DFT results

HfZrO4 in Cmmm, Pd_Hf center, chemical potentials referenced to the elemental phases by r2SCAN with HSE06 band edges (remark: not checked against measurements) => defect formation energy at mid-gap 10.24 eV, thermodynamically stable charge state at EF = E_VBM + Eg/2 -2 e